1. ScZn$_2$ in P6/mmm: DFT-PBEsol elastic stiffness coefficient c$_{13}$ 52.52 GPa, elastic stiffness coefficient c$_{33}$ 111.3 GPa, elastic stiffness coefficient c$_{44}$ 53.26 GPa, Poisson's ratio (Hill) 0.231, longitudinal wave velocity of the polycrystalline aggregate 5.289 km s⁻¹, speed of sound (shear waves, polycrystal) 3.130 km s⁻¹
2. ordered AlAs$_{0.5}$Sb$_{0.5}$ in P3m1: DFT-PBEsol elastic stiffness coefficient c$_{13}$ 31.36 GPa, elastic stiffness coefficient c$_{33}$ 126.8 GPa, elastic stiffness coefficient c$_{44}$ 25.48 GPa, Poisson's ratio (Hill) 0.277, empirical Vickers hardness estimate 4.815 GPa, longitudinal wave velocity of the polycrystalline aggregate 5.075 km s⁻¹
3. FeRh$_5$Ga$_4$ in P4/mmm: DFT-PBEsol elastic stiffness coefficient c$_{13}$ 176.0 GPa, elastic stiffness coefficient c$_{33}$ 300.8 GPa, elastic stiffness coefficient c$_{44}$ 92.98 GPa, max. atomic spin moment m$_s$ 3.152 Bohr magnetons, Poisson's ratio (Hill) 0.338, longitudinal wave velocity of the polycrystalline aggregate 5.486 km s⁻¹
4. PoBiBr in P3m1: rVV10 elastic stiffness coefficient c$_{13}$ 20.29 GPa, elastic stiffness coefficient c$_{33}$ 36.95 GPa, elastic stiffness coefficient c$_{44}$ 15.96 GPa, Poisson's ratio (Hill) 0.290
5. Li2TeCl6 in P-31m: rVV10 elastic stiffness coefficient c$_{13}$ 7.83 GPa, elastic stiffness coefficient c$_{33}$ 25.27 GPa, elastic stiffness coefficient c$_{44}$ 5.37 GPa, Poisson's ratio (Hill) 0.276
6. CoAg$_2$Al$_2$ in R3m: DFT-PBEsol elastic stiffness coefficient c$_{13}$ 72.47 GPa, elastic stiffness coefficient c$_{33}$ 220.2 GPa, elastic stiffness coefficient c$_{44}$ 31.79 GPa, max. atomic spin moment m$_s$ 1.002 Bohr magnetons, Poisson's ratio (Hill) 0.350, longitudinal wave velocity of the polycrystalline aggregate 4.906 km s⁻¹
7. MgZn2F6 in P-31m: DFT-PBEsol elastic stiffness coefficient c$_{13}$ 76.46 GPa, elastic stiffness coefficient c$_{33}$ 116.1 GPa, elastic stiffness coefficient c$_{44}$ 53.77 GPa, Poisson's ratio (Hill) 0.317, longitudinal wave velocity of the polycrystalline aggregate 5.890 km s⁻¹, speed of sound (shear waves, polycrystal) 3.048 km s⁻¹
8. CoPd$_2$Al$_3$ in P4/mmm: DFT-PBEsol elastic stiffness coefficient c$_{13}$ 152.4 GPa, elastic stiffness coefficient c$_{33}$ 221.8 GPa, elastic stiffness coefficient c$_{44}$ 103.2 GPa, max. atomic spin moment m$_s$ 0.426 Bohr magnetons, Poisson's ratio (Hill) 0.319, longitudinal wave velocity of the polycrystalline aggregate 6.060 km s⁻¹
9. CoNiCu in P4/nmm: DFT-PBEsol elastic stiffness coefficient c$_{13}$ 178.2 GPa, elastic stiffness coefficient c$_{33}$ 272.5 GPa, elastic stiffness coefficient c$_{44}$ 131.0 GPa, max. atomic spin moment m$_s$ 1.657 Bohr magnetons, Poisson's ratio (Hill) 0.313, longitudinal wave velocity of the polycrystalline aggregate 5.925 km s⁻¹
10. Sn$_2$AsTe in R-3m: DFT-PBEsol elastic stiffness coefficient c$_{13}$ 51.47 GPa, elastic stiffness coefficient c$_{33}$ 78.38 GPa, elastic stiffness coefficient c$_{44}$ 25.16 GPa, Poisson's ratio (Hill) 0.388, longitudinal wave velocity of the polycrystalline aggregate 3.383 km s⁻¹, speed of sound (shear waves, polycrystal) 1.449 km s⁻¹
11. Ta$_3$V$_3$SiGe$_2$ in P-62m: DFT-PBEsol elastic stiffness coefficient c$_{13}$ 167.2 GPa, elastic stiffness coefficient c$_{33}$ 238.2 GPa, elastic stiffness coefficient c$_{44}$ 133.1 GPa, highest Γ-point phonon frequency of the simulation cell 465.8 1/cm, max. atomic spin moment m$_s$ 0.563 Bohr magnetons, enthalpy of mixing ΔH$_{mix}$ from the P-62m end members TaVGe and TaVSi -12.46 meV/atom
12. ordered Ga$_{0.2}$Al$_{0.8}$P$_{0.4}$As$_{0.6}$ in I-4m2: DFT-PBEsol elastic stiffness coefficient c$_{13}$ 57.68 GPa, elastic stiffness coefficient c$_{33}$ 116.6 GPa, elastic stiffness coefficient c$_{44}$ 54.88 GPa, Poisson's ratio (Hill) 0.266, empirical Vickers hardness estimate 6.478 GPa, longitudinal wave velocity of the polycrystalline aggregate 6.167 km s⁻¹